Calculated properties

According to r2SCAN shifted to the HSE06 gap, Ba4TiRu3O12 (space group No. 166) has a n(0) of 2.96, a high-frequency relative permittivity of 8.79, a n(589 nm) of 2.61, a birefringence in the long-wavelength limit of 1.162, a birefringence value (Δn) at λ = 589 nm of 1.157 and a direct absorption onset at α = 1 μm⁻¹ of 1.49 eV.
According to r2SCAN+rVV10 shifted to the HSE06 gap, Rb2As2Se3S (space group No. 1) has a n(0) of 2.45, a high-frequency relative permittivity of 5.99, a n(589 nm) of 2.80, a birefringence in the long-wavelength limit of 0.818, a birefringence value (Δn) at λ = 589 nm of 1.327 and a direct absorption onset at α = 1 μm⁻¹ of 2.52 eV.
At the r2SCAN shifted to the HSE06 gap level, K3Li2Ba3Al4O2(BO3)6F (space group No. 190) shows a n(0) of 1.57, a high-frequency relative permittivity of 2.48, a n(589 nm) of 1.59, a birefringence in the long-wavelength limit of 0.035, a birefringence value (Δn) at λ = 589 nm of 0.036 and an Abbe value of 67.
At the r2SCAN+rVV10 shifted to the HSE06 gap level, C11H10BrF3N2O3S (space group No. 2) shows a n(0) of 1.69, a high-frequency relative permittivity of 2.87, a n(589 nm) of 1.73, a birefringence in the long-wavelength limit of 0.364, a birefringence value (Δn) at λ = 589 nm of 0.400 and an Abbe value of 31.
According to r2SCAN+U+rVV10 shifted to the HSE06 gap, tungsten thiotetrachloride (WSCl4) (space group No. 2) has a n(0) of 2.27, a high-frequency relative permittivity of 5.17, a n(589 nm) of 2.49, a birefringence in the long-wavelength limit of 0.196, a birefringence value (Δn) at λ = 589 nm of 0.277 and an Abbe value of 6.1.
Experimentally, KFe(SO4)2 (C2/m) has a refractive index of 1.684 (yavapaiite, at 589 nm, middle principal value). According to r2SCAN+U shifted to the HSE06 gap, potassium iron(III) sulfate (KFe(SO4)2) (space group No. 12) has a n(0) of 1.68, a high-frequency relative permittivity of 2.81, a n(589 nm) of 1.72, a birefringence in the long-wavelength limit of 0.011, a birefringence value (Δn) at λ = 589 nm of 0.020 and an Abbe value of 20.
According to r2SCAN+rVV10 shifted to the HSE06 gap, Rb2VSeS2 (space group No. 12) has a n(0) of 2.13, a high-frequency relative permittivity of 4.52, a n(589 nm) of 2.33, a birefringence in the long-wavelength limit of 0.321, a birefringence value (Δn) at λ = 589 nm of 0.523 and a direct absorption onset at α = 1 μm⁻¹ of 2.17 eV.
According to r2SCAN shifted to the HSE06 gap, Na2YReN4 (space group No. 24) has a n(0) of 2.39, a high-frequency relative permittivity of 5.71, a n(589 nm) of 2.56, a birefringence in the long-wavelength limit of 0.159, a birefringence value (Δn) at λ = 589 nm of 0.199 and a direct absorption onset at α = 1 μm⁻¹ of 2.57 eV.
According to r2SCAN shifted to the HSE06 gap, Cs2TaClF6 (space group No. 12) has a n(0) of 1.54, a high-frequency relative permittivity of 2.36, a n(589 nm) of 1.55, a birefringence in the long-wavelength limit of 0.021, a birefringence value (Δn) at λ = 589 nm of 0.022 and an Abbe value of 55.
According to r2SCAN+U+rVV10 shifted to the HSE06 gap, LiTlMnBr6 (space group P312) has a n(0) of 2.40, a high-frequency relative permittivity of 5.76, a n(589 nm) of 2.43, a birefringence in the long-wavelength limit of 0.024, a birefringence value (Δn) at λ = 589 nm of 0.363 and a direct absorption onset at α = 1 μm⁻¹ of 1.32 eV.
According to r2SCAN+rVV10 shifted to the HSE06 gap, C14H15N3 (space group No. 2) has a n(0) of 1.88, a high-frequency relative permittivity of 3.52, a n(589 nm) of 1.96, a birefringence in the long-wavelength limit of 0.557, a birefringence value (Δn) at λ = 589 nm of 0.580 and a direct absorption onset at α = 1 μm⁻¹ of 1.98 eV.
According to r2SCAN+rVV10 shifted to the HSE06 gap, Rb2HgTcCl6 (space group No. 12) has a n(0) of 1.79, a high-frequency relative permittivity of 3.20, a n(589 nm) of 1.90, a birefringence in the long-wavelength limit of 0.060, a birefringence value (Δn) at λ = 589 nm of 0.177 and a direct absorption onset at α = 1 μm⁻¹ of 2.53 eV.
At the r2SCAN shifted to the HSE06 gap level, Li3RaP2 (space group No. 12) shows a n(0) of 2.76, a high-frequency relative permittivity of 7.61, a n(589 nm) of 3.09, a birefringence in the long-wavelength limit of 0.148, a birefringence value (Δn) at λ = 589 nm of 0.099 and a direct absorption onset at α = 1 μm⁻¹ of 1.68 eV.
At the r2SCAN+rVV10 shifted to the HSE06 gap level, RbAgBrF (space group P-6m2) shows a n(0) of 1.81, a high-frequency relative permittivity of 3.27, a n(589 nm) of 1.85, a birefringence in the long-wavelength limit of 0.128, a birefringence value (Δn) at λ = 589 nm of 0.149 and an Abbe value of 23.
At the r2SCAN shifted to the HSE06 gap level, KCaNb2O6F (space group No. 74) shows a n(0) of 2.08, a high-frequency relative permittivity of 4.35, a n(589 nm) of 2.16, a birefringence in the long-wavelength limit of 0.046, a birefringence value (Δn) at λ = 589 nm of 0.054 and an Abbe value of 21.
According to r2SCAN+rVV10 shifted to the HSE06 gap, NaUO3Cl (space group No. 11) has a n(0) of 1.89, a high-frequency relative permittivity of 3.57, a n(589 nm) of 1.95, a birefringence in the long-wavelength limit of 0.115, a birefringence value (Δn) at λ = 589 nm of 0.138 and an Abbe value of 20.
According to r2SCAN+U shifted to the HSE06 gap, BiCoPaO5 (space group C2/c) has a n(0) of 2.20, a high-frequency relative permittivity of 4.83, a n(589 nm) of 2.29, a birefringence in the long-wavelength limit of 0.160, a birefringence value (Δn) at λ = 589 nm of 0.174 and a direct absorption onset at α = 1 μm⁻¹ of 2.99 eV.
At the r2SCAN shifted to the HSE06 gap level, Sr3CdPtO6 (space group No. 167) shows a n(0) of 2.08, a high-frequency relative permittivity of 4.34, a n(589 nm) of 2.14, a birefringence in the long-wavelength limit of 0.097, a birefringence value (Δn) at λ = 589 nm of 0.110 and an Abbe value of 26.
According to r2SCAN shifted to the HSE06 gap, AgScF4 (space group No. 65) has a n(0) of 1.54, a high-frequency relative permittivity of 2.38, a n(589 nm) of 1.56, a birefringence in the long-wavelength limit of 0.082, a birefringence value (Δn) at λ = 589 nm of 0.089 and an Abbe value of 55.
When NaY(CO3)F2 (Pnma) is measured, the refractive index is 1.543 (at 589 nm, middle principal value). According to r2SCAN shifted to the HSE06 gap, NaY(CO3)F2 (space group No. 62) has a n(0) of 1.56, a high-frequency relative permittivity of 2.42, a n(589 nm) of 1.57, a birefringence in the long-wavelength limit of 0.145, a birefringence value (Δn) at λ = 589 nm of 0.154 and an Abbe value of 69.
At the r2SCAN shifted to the HSE06 gap level, K4ReO4 (space group No. 12) shows a n(0) of 1.84, a high-frequency relative permittivity of 3.40, a n(589 nm) of 1.87, a birefringence in the long-wavelength limit of 0.128, a birefringence value (Δn) at λ = 589 nm of 0.157 and a direct absorption onset at α = 1 μm⁻¹ of 1.67 eV.
Experimentally, Mn2(AsO4)(OH) (Pnnm) has a refractive index of 1.715 (eveite, at 589 nm, orthorhombic crystal) and a size of the birefringence of 0.032 (eveite, at 589 nm). According to r2SCAN+U shifted to the HSE06 gap, eveite Mn2(AsO4)(OH) has a n(0) of 1.72, a high-frequency relative permittivity of 2.97, a n(589 nm) of 1.75, a birefringence in the long-wavelength limit of 0.018, a birefringence value (Δn) at λ = 589 nm of 0.020 and an Abbe value of 33.
At the r2SCAN shifted to the HSE06 gap level, CdC7H2O6·3H2O (space group No. 1) shows a n(0) of 1.71, a high-frequency relative permittivity of 2.92, a n(589 nm) of 1.75, a birefringence in the long-wavelength limit of 0.401, a birefringence value (Δn) at λ = 589 nm of 0.450 and an Abbe value of 25.
At the r2SCAN+rVV10 shifted to the HSE06 gap level, BaSrSeF2 (space group P4mm) shows a n(0) of 1.84, a high-frequency relative permittivity of 3.37, a n(589 nm) of 1.90, a birefringence in the long-wavelength limit of 0.056, a birefringence value (Δn) at λ = 589 nm of 0.073 and an Abbe value of 19.